crystal & space group & system & theory & computed band gap [eV] & experiment \\
\hline
MgZn$_2$S$_3$ & I$\bar{4}$m2 & strained +0.75% in shear between [001] and [110] & hybrid DFT (HSE06) & 3.66 & - \\
Cs$_2$SiAs$_2$ & Ibam & - & EV93 & 1.43 & - \\
LiI & P$\bar{3}$m1 & under uniaxial strain of +0.5% in the [1$\bar{1}$00] direction & HSE06+D3 & 5.21 & unstrained LiI (rock salt, Fm-3m): band gap 6.1 eV (mostly low-temperature values) \\
BaPtWO$_6$ & P312 & - & DFT-PBEsol & 1.74 & - \\
ordered In$_{0.8}$Al$_{0.2}$As & R3m & same cell size and shape as In$_4$AlP$_5$ & DFT-PBEsol & 0.46 & - \\
Nb$_2$Te & P4/nmm & - & r2SCAN+D3(BJ) & 0.00 & - \\
BaIr$_2$Cu & R3m & ε$_{biax}$ = -2.4% in the (0001) plane & DFT (r2SCAN) & 0.00 & - \\
Mg$_2$ZnO$_3$ & Cmcm & - & hybrid DFT (HSE06) & 4.14 & - \\
MnIn & P6/mmm & under uniaxial strain of +2% in the [11$\bar{2}$0] direction & MS1 & 0.00 & - \\
Al$_2$CrN$_3$ & C2/m & same cell size and shape as Sc$_2$CrN$_3$ & PBE0 & 2.98 & - \\
Rb$_2$BaThS$_4$ & P2/m & same cell size and shape as Rb$_2$BaThSe$_4$ & r2SCAN+D3(BJ)-ATM+SOC & 2.79 & - \\
Ag$_2$LiGaF$_6$ & Fm$\bar{3}$m & same cell size and shape as K$_2$LiGaF$_6$ & DD-r2SCANH & 6.79 & - \\
RhCu$_2$Al$_3$ & P$\bar{3}$m1 & - & hybrid DFT (HSE06) & 0.00 & - \\
Ag$_2$CdHfSe$_2$Te$_2$ & Fmm2 & - & hybrid DFT (HSE06) & 1.43 & - \\
ZnSm2Y & P4mm & on the lattice of MgSm2Y & HISS & 0.00 & - \\
Al4P2AsSb & R3m & - & revM06 & 2.22 & - \\